Calculated properties

According to DFT-HSE06, Cd replacing Ga in wurtzite GaN (in the q = -1 charge state) has a Cd–N distance to the 3 nearest N neighbors of 2.16 Å, a Cd–N stretching force constant for the 3 nearest N neighbors of 7.7 eV/Å², a Cd–N distance (4th nearest N atom) of 2.18 Å and a Cd–N stretching force constant for the 4th nearest N atom of 7.0 eV/Å².